Computed values

[PBE] Sc3AlN4 [P4/mmm], neutral O interstitial, 32-atom cell: calculated E_LUMO − E_HOMO = 0.195 eV
[PBEsol] Sb2Se25 [C2], far pair: calculated E_LUMO − E_HOMO = 0.000 eV
[r²SCAN] Al2Ga2InSb5 [R3m, #160], germanium replacing antimony (next to 4 Ga), 20% Ge-doped: calculated E_LUMO − E_HOMO = 0.000 eV
[HSE06@PBE] Ge2N4Si [I-42d, #122], carbon replacing nitrogen, on 1 of 16 sublattice sites: calculated E_LUMO − E_HOMO = 2.256 eV, net μ_spin per cell = 1 μ_B, largest atomic spin magnetic moment = 0.232 μ_B